Computed values

Si-site Ga impurity at the basal 90° Shockley partial dislocation with C core in SiC (P6$_3$mc, hexagonal) (4H polytype, Burgers vector 1/3⟨1-100⟩, line along ⟨11-20⟩, glide plane (0001), core structure: glide set, with the single-period reconstruction, one defect per 12.3 Å of line) was studied in HSE06 on r²SCAN geometries (remark: not checked against measurements), where its most stable charge state (at the core, Fermi level at mid-gap) equals -1 e, its most stable charge state (in the bulk, Fermi level at mid-gap) equals -1 e, its transition level above the bulk valence band (0/-1, at the core) equals 0.75 eV and its transition level above the bulk valence band (0/-1, in the bulk) equals 0.17 eV.

Within HSE06 on r²SCAN geometries, O replacing As at the Ga-core Frank partial of vacancy type in GaAs (F$\bar{4}$3m, cubic) (Burgers vector b = 1/3⟨111⟩, dislocation line ∥ ⟨110⟩, stacking fault plane (111), most stable core found, defect spacing along the line 16.0 Å) (remark: not checked against measurements) is found to have a most stable charge state (at the core, Fermi level at mid-gap) of 1 e, a most stable charge state (in the bulk, Fermi level at mid-gap) of 1 e and a transition level above the bulk valence band (+1/-1, in the bulk) of 0.97 eV.